Calculations on Ni-terminated δ-Ni2Si(100) with Rh substituted for one Si atom 0.6 Å below the surface (axes b < a < c) with rev-vdW-DF2 (remark: this method missed its lab check on pure metals; the clean slab may be magnetic) yield a substitution energy of Rh for Si relative to bulk Rh and bulk Si of 2.33 eV.

Calculations on CH3OH(a) → CH3(a) + OH(a) on Mo(321) precovered with 2.7 × 10¹⁴ CH2CHCH2/cm² (1.11 nm² cell) with harmonic transition-state theory on RPBE//rev-vdW-DF2 (remark: a structure isn't fully relaxed) yield a log10 of the reverse reaction rate per site in s⁻¹ at unit coverages and 300 °C of -5.6.

With HSE06 ΔSCF on r2SCAN geometries, we obtain for Zr on Hf's site next to interstitial F in monoclinic HfO2 (P21/c) (charge -1, atom: F with 2 Hf at 2.15 to 2.29 Å, 6 O at 2.26 to 2.58 Å and 1 Zr at 2.43 Å, part of the defect) (remark: such values missed their lab check, which had only other elements) a F 1s core-level shift with respect to F_O in the +1 charge state of -2.21 eV.

With r2SCAN molecular dynamics, we obtain for the recoil ejection of SiO(CH3) from the surface of α-cristobalite SiO2(101) with 4.9 OCH3 per nm² (kick along the outward normal to the group SiO(CH3) as a whole, which has 3 Si-O bonds to the surface and whose Si lies 3.33 Å below the highest atom, 1.63 nm² cell at 0 K, one trajectory after a recoil of 31.68 eV) a potential energy gain after 5.3 fs of 2.93 eV, a potential energy gain after 10.56 fs of 7.51 eV, a potential energy gain after 16.57 fs of 11.64 eV, a potential energy gain after 24.12 fs of 14.60 eV, a potential energy gain after 31.28 fs of 16.32 eV and a potential energy gain after 40.07 fs of 18.01 eV.

Calculations on titanium on the germanium site in quartz-type GeO2 (charge 0, atom: Ge with 4 O at 1.74 to 1.76 Å, 3.2 Å from the defect) with r2SCAN ΔSCF (remark: such values missed their lab check) yield a Ge 2p binding energy shift with respect to the pristine bulk of -0.14 eV, an initial-state Ge 2p binding-energy shift with respect to the pristine crystal of -0.09 eV and a final-state relaxation contribution to the Ge 2p BE shift from the perfect-lattice value of -0.05 eV.

Calculations on an O atom (bonded to 1 In, 1 Ga and 1 Zn; to 2 In, 1 Ga and 1 Zn without the defect; 1.78 Å from the defect) at interstitial H (charge -1; as a hydroxyl; nearest metals Zn at 2.5 Å, Zn at 2.6 Å, In at 2.7 Å, In at 2.8 Å and In at 3.1 Å) in amorphous oxide with a metal composition of In:Ga:Zn = 1:3:6 with r2SCAN meta-GGA (remark: not checked against measurements; a learned potential made the glass; metals trap two of the electrons, and in HSE06 such forms are almost never as stable as charge +1; without the cell's charged background, about 0.2 eV higher per unit of positive charge; with the core hole its sign may differ) yield an initial-state chemical shift of the O 1s binding energy from its mean in the defect-free film of -0.03 eV and a change in the atom's initial-state O 1s binding energy on introducing the defect of 0.01 eV.

Calculations on the gas-phase dissociation Ti(OMe)3(OSiMe3)⁺ → Ti(OMe)3 + OSiMe3⁺ (rearranged) with ωB97M-V//ωB97X-D3(BJ) (remark: not checked against measurements) yield a 0 K dissociation energy of 1.91 eV.

With LAK on r2SCAN geometries, we obtain for a Ga atom (bonded to 4 O at 1.78 to 1.88 Å) in amorphous oxide with a metal composition of In:Ga:Zn = 3:1:1 (defect-free, quenched sample 6) (remark: such values missed their lab check; a learned potential made the glass) a NQCC C_Q for Ga-71 of 12.7 MHz.

With r2SCAN+rVV10, we obtain for the reaction Fe(CH3CN)* + 2 Cl* → Fe vacancy + FeCl2(CH3CN)(g) at a top Fe atom (originally bonded to 5 Cl) on FeCl2 (10-14) surface (1.50 nm² cell) (remark: not checked against measurements; includes a rearrangement of the surface; the vacancy's form may be peculiar to r2SCAN+rVV10) an E_des of the etch product of 2.14 eV.

With r2SCAN ΔSCF on r2SCAN+rVV10 geometries, we obtain for an F atom (in F4W; bonded to W) of the adsorbed product of the step O-H* + O-WF5* → (O)2WF4* + HF (earlier: WF6 binds at O-H and loses F as HF) on amorphous InGaZnO4 with 6.9 OH per nm² (coverage 0.86 per nm²) (remark: its lab check passed, but had no case like this; one small patch, and a learned potential made the glass; the surface is metastable, as it has a lower form; the product may have lower forms; less sure, as electrons probably drifted into a level that the hole pulls down) a F 1s binding energy (referenced to the vacuum level of the adsorbate-free surface, calibrated to one measured line) of 690.57 eV.

With r2SCAN meta-GGA, we obtain for Co at the Σ7 (321)[-111] symmetric tilt grain boundary in fcc Ir (substituting for Ir, 3.62 solute atoms per nm²) a shortest Co–Ir interatomic distance of 2.68 angstrom, a Co solute Bader net charge of 0.60 e, an extra boundary-normal displacement of the grains compared with the clean boundary (positive = expansion) of -0.06 angstrom and a Co dopant magnetic moment of 1.95 Bohr magnetons.

With HSE06 on r2SCAN+rVV10 geometries, we obtain for (Zn, Nb) co-doped BaTiO3 perovskite (1 Zn and 2 Nb on Ti sites per 8 f.u.) (lowest arrangement found, stress-free, space group Cm) (remark: not checked against measurements) a calculated energy gap of 3.42 eV.

Calculations on W–Cl bond cleavage (WCl* → W* + Cl*) on the O-covered (14.5 atoms/nm²) Si termination of tetragonal WSi2(112) (1.24 nm² cell) with RPBE//rev-vdW-DF2 (remark: this method puts whole depositions too far uphill; the surface itself rearranges; the layer rearranges into a higher form than its reference, and a lower one may exist; an adsorbed state may be short-lived; the layer has a lower arrangement that the search missed; may include a further rebuilding of the surface) yield a surface reaction energy ΔE, each adsorbate in its own cell of -0.84 eV.

With CCSD(T)//ωB97X-D3(BJ), we obtain for the gas-phase ion-pair formation e⁻ + SnCl2(OiPr) → SnCl2⁻ + OiPr⁺ (rearranged) + e⁻ (remark: not checked against measurements) a thermochemical threshold at 0 K of 5.57 eV.

Calculations on a Ga atom (bonded to 4 O; 2.73 Å from the defect) at interstitial H (charge +1; as a hydroxyl; nearest metals Ga at 2.4 Å, In at 2.6 Å, Ga at 2.7 Å, Ga at 2.7 Å and In at 3.2 Å) in amorphous oxide with a metal composition of In:Ga:Zn = 3:2:1 with HSE06 on r2SCAN geometries (remark: such values missed their lab check; a learned potential made the glass) yield a NQCC C_Q for Ga-71 of -28.2 MHz.

Calculations on a bilayer of GaSe-type Ga2SSe (Se-Ga-Ga-S from the bottom) on SnS2 in AbC BaaB stacking (sites lettered from the bottom, anions in capitals, strained to a common lattice) with rev-vdW-DF2 with spin-orbit coupling (remark: not checked against measurements) yield a valence band edge vs. the vacuum level above the top surface (at 0.25 of the way along Γ→K) of -6.240 eV, a layer 1 contribution to the VBM (layers counted from the bottom) of 8 %, a layer 2 contribution to the VBM (layers counted from the bottom) of 92 %, an energy of the conduction band bottom at M with the top-side vacuum level set to zero of -5.707 eV, a wavefunction weight on layer 1 from the bottom at the conduction band edge Ec of 98 % and a wavefunction weight on layer 2 from the bottom at the conduction band edge Ec of 2 %.